DFT results

gas-phase abstraction Ru(EtCp)2 + CH3 → Ru(cyclo[C(CHCH3)CHCHCHCH])(EtCp) + CH4 by ωB97X-D3(BJ) → Hirshfeld atomic charge of ruthenium in product 1 0.30 e, distance between the newly bonded C and H atoms in the second product 1.10 Å, Mayer's bond order for the new carbon-hydrogen bond in the second-listed product 1.00, Hirshfeld atomic charge of C in the second reaction product -0.17 e
junction of face-centered cubic copper (111) and hexagonal close-packed ruthenium (0001) with 6.8 carbon atoms per square nanometer between them, listed bottom to top, common cell with 13:12 surface unit cells, peak strain 1.4%, successive crystals' close-packed directions rotated 16° by r2SCAN + Landauer transport (remark: this method missed its lab check on sharp joins of pure metals; an idealized interface) → resistance–area product (RA) 0.966 fΩ m², average probability that an electron coming from the lower Cu is reflected 47.2 %, electron reflection coefficient R (mean), top Ru side incidence 66.1 %, specific Landauer conductance (per unit area) 0.5865 ×10¹⁵ S/m²
InGaZnO4 in a low-density amorphous state at 5.24 g/cm³, O atom (bonded to 1 In, 1 Ga and 1 Zn; 2.68 Å from the defect) at an O vacancy (charge +2; the missing O was bonded to 1 In and 2 Ga; nearest metals Ga at 1.9 Å, Ga at 2.2 Å, In at 2.7 Å, Ga at 3.2 Å and Zn at 3.5 Å) by HSE06 on r2SCAN geometries (remark: such values missed their lab check; a learned potential made the glass) → ¹⁷O quadrupolar coupling constant C_Q 5.58 MHz
wurtzite ZnO with 33.3% Mg on the cation sublattice, (0001) film, 0% epitaxial strain, one Zn32Mg16O48 SQS supercell by PBEsol (remark: not checked against measurements) → squared thickness-mode coupling factor k_t² 11.1 %
2H-tungsten diselenide in P6_3/mmc, tin replacing selenium (SnSe) by r2SCAN+rVV10 with HSE06 band edges (remark: a charge may not be stable) → maximum stable charge state, q_max 1 e
breakdown of CCHCC already adsorbed on ruthenium (0001) into CHCC* and adsorbed C by harmonic transition-state theory on RPBE//rev-vdW-DF2 → lg(k_fwd/s⁻¹) at 200 °C 1.9, lg(k_fwd/s⁻¹) at 300 °C 3.8, lg(k_fwd/s⁻¹) at 400 °C 5.2, log10 kb (s⁻¹ per site, unit coverages) at 300 °C 3.0
outward hopping of atomic N at the Ir(111) facet, adsorbed nitrogen at 10.3 atoms per nm² (6 per cell), only the most loosely bound atom below the surface, moving from its most favorable site between 2.15 and 4.3 Å deep to the most favorable one at most 2.15 Å deep by BEEF-vdW on rescaled rev-vdW-DF2 geometries (remark: not checked against measurements) → overall energy barrier without zero-point correction 1.22 eV
BN in F-43m, N on B's site, in its lowest form at each charge by HSE06 (remark: not checked against measurements) → ΔEf (q = +1, EF = E_VBM) at a hydrostatic volume change ΔV/V0 = -1.5% 51 meV, ΔEf (q = +1, EF = E_VBM) at a hydrostatic volume change ΔV/V0 = +1.5% -52 meV, formation energy relative to the unstrained crystal at -2% biaxial strain in the (001) plane, most stable orientation, defect charge +1, Fermi energy at the valence band edge 202 meV, formation energy relative to the unstrained crystal at +2% biaxial strain in the (001) plane, most stable orientation, defect charge +1, Fermi energy at the valence band edge 65 meV, strain-induced shift in formation energy for the lowest-energy defect orientation, uniaxial stress along [110], -1% strain, q = +1, EF = E_VBM 4 meV, strain-induced shift in formation energy for the lowest-energy defect orientation, uniaxial stress along [110], +1% strain, q = +1, EF = E_VBM -57 meV
V_O–2F complex near the interface of a-HfO2 on a-InGa3Zn2O8, 2.0 angstroms inside the HfO2 (amorphous) from interface 1 by TASK (remark: one site in one model; shallow levels aren't counted; includes a wider rearrangement of the stack) → stable charge state q at EF = EV (amorphous InGa3Zn2O8) 2 e, equilibrium charge state at EF = EC in a-InGa3Zn2O8 0.00 e
amorphous In-Ga-Zn oxide (In:Ga:Zn = 2:1:1), O atom (bonded to 2 In and 1 Ga; to 3 In and 1 Ga without the defect; 2.81 Å from the defect) at interstitial H (charge -1; as a hydroxyl; nearest metals In at 2.6 Å, In at 2.6 Å, Ga at 2.6 Å, In at 3.0 Å and In at 3.1 Å) by LAK on r2SCAN geometries (remark: such values missed their lab check; a learned potential made the glass; it may ionize in a larger cell; metals trap two of the electrons, and in HSE06 such forms are almost never as stable as charge +1; includes a lasting rearrangement of the glass) → ¹⁷O quadrupolar coupling constant C_Q -3.43 MHz
amorphous In-Ga mixed oxide with a molar In-to-Ga ratio of 3:1, In atom (bonded to 6 O; 3.81 Å from the defect) at an O vacancy holding one H (charge +1; as H on metal; the missing O was bonded to 3 In and 1 Ga; nearest metals Ga at 1.7 Å, In at 2.2 Å, In at 2.5 Å, Ga at 3.3 Å and In at 3.4 Å) by r²SCAN (remark: such values missed their lab check, which had only other elements; a learned potential made the glass) → ¹¹⁵In NQCC (C_Q) -161 MHz, asymmetry parameter of the nuclear quadrupole interaction 0.33
regular Si–O bond near the interface between amorphous InGaZnO4 and amorphous SiO2 on top of it, 0.1 Å into the amorphous InGaZnO4 from interface 2, total charge 0, reaction: Si-O + HF → Si-F + H-O by r2SCAN + harmonic transition-state theory (remark: one path at one site in one model; may include a change elsewhere in the stack; only H's modes are counted, with one too many at the saddle; no tunnelling; not checked against measurements) → factor by which the forward reaction is faster with hydrogen than with deuterium at 125 °C 1.0, factor by which the forward reaction is faster with hydrogen than with deuterium at 400 °C 1.0, ratio of reverse rate constants for H and D, kr(H)/kr(D), at 125 °C 1.3, ratio of reverse rate constants for H and D, kr(H)/kr(D), at 400 °C 1.2